Calculated properties

crystal; space group; case; functional; remark; result
Cu2 Se3 Sn1 Te1 Zn1; Cm, monoclinic; (001) plane strained biaxially by -1.2%; HSEsol+SOC; doubtful; theoretical minimum direct energy gap 0.350 eV
F6 Pb1 Zn1; R-3, rhombohedral; -; GGA-PBEsol; without LO-TO splitting; maximum zone-center phonon frequency (no LO-TO splitting) 522 cm^-1
Hf2 N1 Pd1; P63/mmc, hexagonal; -; PET-MAD-S 1.6 (machine-learned potential); -; lowest q = 0 optical phonon frequency ν_opt (minus sign if imaginary) 36.14 cm^-1
Cd1 Se2 Te2 Zn3; Cm, monoclinic; -; PET-MAD-S 1.6+D3(BJ) (machine-learned potential); -; average volume per atom 27 Å3/atom
Al1 Sc1 Si1; I41md, tetragonal; -; M11-L; -; electronic density of states near the Fermi level (within about 0.2 eV) 0.273 states/eV per atom
Hf3Rh6Zn2Ga; Immm; -; PET-OMAD-S (machine-learned potential); without LO-TO splitting; maximum zone-center phonon frequency (no LO-TO splitting) 201 cm^-1
Ga4 Na1; I4/mmm, tetragonal; -; vdW-DF; -; E_f -0.2 eV/atom
Ba1 Pb2 Sn1 Te4; P4/mmm, tetragonal; -; GGA-PBEsol; -; E_f -0.7 eV/atom
C1 Ca1 Cu1 N1; P4/nmm, tetragonal; -; MACE-MPA-0 (machine-learned potential); -; average volume per atom 12 Å3/atom
Ca1 K2 Mg2 Te4; C2/m, monoclinic; -; MACE-MPA-0 (machine-learned potential); -; average volume per atom 36 Å3/atom
Hf1 O4 Zr1; Pc, monoclinic; -; r2SCAN+D3(BJ)-ATM; doubtful: it includes the strain energy of another functional's geometry; energy relative to the composition-weighted average of HfO2 and ZrO2 in their Pca21 forms 0.026 meV atom⁻¹
Hf2ZrAl6; P6/mmm; -; GGA-PBEsol; -; "electronic density of states near the Fermi level (within about 0.2 eV) 0.462 states/eV per atom; modulus of rigidity (Hill average) 72.48 GPa; aggregate Young's modulus Y (VRH) 179.8 GPa; elastic modulus C11 201.1 GPa; elastic modulus C12 71.92 GPa; elastic modulus C13 73.39 GPa"
Ag1 K5 O2 S1; P4/mmm, tetragonal; -; HSE; -; CBM effective mass 0.63 m_e
Ba3 Nb2 O9 Sr1; P-3m1, trigonal; (0001) plane strained biaxially by +1.2%; HSE06+BSE; -; "binding energy of the first direct exciton 0.709 eV; first bright exciton energy E_X 3.884 eV; n(589 nm) with excitonic effects 2.211"
As2 Ba1 Pt1; P2/m, monoclinic; -; HSE; -; compression modulus 61 GPa
Hg1 S6 Se2 Zn7; P3m1, trigonal; -; r²SCAN; -; CBM effective mass 0.20 m_e
Cd2 Cl1 I2 Mg1 P1; Pm, monoclinic; -; GGA-PBEsol; without LO-TO splitting; maximum zone-center phonon frequency (no LO-TO splitting) 356 cm^-1
Ca1 Cu1 Ge1 Si2; I4mm, tetragonal; -; PET-OMat-S (machine-learned potential); -; average volume per atom 18 Å3/atom
S2 Se2 Sn1 V1; P-3m1, trigonal; (0001) plane strained biaxially by +1%; rVV10; -; "electronic density of states near the Fermi level (within about 0.2 eV) 0.366 states/eV per atom; spin polarisation of the electronic states near the Fermi level 79.69 %; largest local magnetic moment (spin contribution) 1.242 μ_B; strain energy E_s 1.837 meV atom⁻¹; average in-plane stress (tensile positive) 1.172 GPa"
Mg1 Mo2 Se4; Fd-3m, cubic; -; r²SCAN; not the ground state; largest local magnetic moment (spin contribution) 2.481 μ_B
Si3GeC6; Cm; -0.75% biaxial strain in the (100) plane; GGA-PBEsol; -; theoretical bandgap 0.5 eV
Li1 Mo1 Na1 Se4; I-4, tetragonal; -; r2SCAN+D3(BJ); doubtful: it relaxed to a cell whose proportions differ from the given one's by over 8%; "average electronic part of the relative permittivity 4.698; polarization-averaged long-wavelength refractive index 2.168"
Al1 As5 Ga2 In2; R3m, rhombohedral; -; PET-OMat-S (machine-learned potential); -; lowest q = 0 optical phonon frequency ν_opt (minus sign if imaginary) 36.11 cm^-1
Cs1 K1 S1 Se1; P3m1, trigonal; -; GGA-PBEsol; -; total (electronic + ionic) dielectric constant 6